Crystal, Space group, System, lab value, Method, Remark, Mean electron mass [electron masses]
Ga3N3H2, -, 2D sheet, -, DFT (PBE), -, 0.51
orthorhombic WMo3S8, No. 44, "+1.6% biaxial strain in the (010) plane, other dimensions held", -, PBE+D3(BJ), doubtful, 0.64
BC8 C, -, -2.4% biaxial strain in the (110) plane, "unstrained C (diamond, Fd-3m): electron mass = 0.386 m_e (single crystal, conductivity, time-resolved cyclotron resonance)", DFT (r2SCAN), -, 0.42
orthorhombic SrCdS2O8, No. 38, -, -, mBJ, -, 0.67
cubic CsTlCl3, No. 225, +1% uniaxial strain along [110], -, rSCAN, doubtful, 0.31
tetragonal YScInN3, No. 107, +2% biaxial strain in the (100) plane, -, GLLB-SC, -, 0.22
AsGa2BN4, Pm, on the lattice of InGa2BN4, -, optB88-vdW, -, 0.43
Cs2AgSbCl6 double perovskite, Fm-3m, +1.8% shear strain between [110] and [001], -, DFT (PBEsol), doubtful, 0.35